We ran RPBE on a (11-20) slab of trigonal ordered ZnS$_{0.75}$Te$_{0.25}$ (P3m1) (5.9 Å film) (remark: doubtful: it includes the strain energy of another functional's geometry) and found that its surface energy γ is 0.24 J m⁻².

We ran PW91 on NaLiSr6Ir2O12 (R32) (remark: doubtful: it includes the strain energy of another functional's geometry) and found that its mixing energy relative to LiSr$_{3}$IrO$_{6}$ and NaSr$_{3}$IrO$_{6}$ in the R-3c structure is 1.380 meV atom⁻¹.

Experimentally, bulk Si3N4 (amorphous) has a band gap of 5.0 eV (298 K). We ran HSE06@PBE on the (0001) surface of beta-Si3N4 (P63/m) (7.3 Å film) and found that its calculated E$_{gap}$ is 3.21 eV.

When a (001) slab of layered perovskite Sr$_{2}$VO$_{4}$ (12.8 Å film) is calculated with revPBE, the workfunction is 1.29 eV.

When a (110) slab of orthorhombic ordered Cd$_{0.5}$Hg$_{0.5}$Te (Pmc2$_{1}$) (11.9 Å film) is calculated with hybrid DFT (HSE06), the calculated lowest direct bandgap is 1.423 eV.

We ran DFT-PBE on a (0001) slab of hexagonal Y$_{2}$O$_{3}$ (P-3m1) (5.9 Å film) and found that its ionisation energy is 6.35 eV.

Experimentally, bulk TiO2 (rutile, P42/mnm) has a band gap of 3.0 eV. We ran HSEsol on a (100) slab of rutile TiO$_{2}$ (9.2 Å film) and found that its calculated E$_{gap}$ is 3.97 eV.

We ran PBE+rVV10L on a 2D slab of rhombohedral SnBiSbTe$_{4}$ (R3m) (2 layers) (remark: doubtful) and found that its ionisation energy is 4.79 eV.